When Cu6AsN in Fm-3m is calculated with PET-OMAD-S (machine-learned potential), the formation energy is 0.44 eV/atom. We ran r²SCAN on Sn4SeTe3 in R-3m and found that its density is 6.279 g/cm³, its mean distance to the nearest neighbour is 3.124 Å, its lattice constant a is 4.445 Å, its lattice constant c is 43.42 Å and its mean distance from the Sn site to its 6 nearest neighbours is 3.141 Å. We ran r²SCAN on Sr2Ca4TeSe5 in C2 and found that its lattice constant a is 7.512 Å, its lattice constant b is 13.00 Å, its lattice constant c is 7.506 Å, its density is 4.127 g/cm³, its mean distance to the nearest neighbour is 3.009 Å and its β of the conventional cell is 109.6 °. When TiSi4C5 in Imm2 is calculated with r²SCAN, the volume is 10.9 Å³/atom. When KCs3RbF5 in Cm is calculated with GGA-PBEsol, the formation energy is -2.66 eV/atom. We ran ωB97X on LiMgGaO3 in Imm2 and found that its calculated band gap is 10.53 eV. When Y3Ca in P4/mmm is calculated with r²SCAN, the resistivity times mean free path, ρλ (in the basal plane) is 18.63 10⁻¹⁶ Ω m², the resistivity times mean free path, ρλ (along c) is 18.65 10⁻¹⁶ Ω m² and the energy relative to the P-6m2 structure is 34.31 meV/atom. We ran rVV10 on Hf3S5Te in P3m1 and found that its bulk modulus is 37 GPa.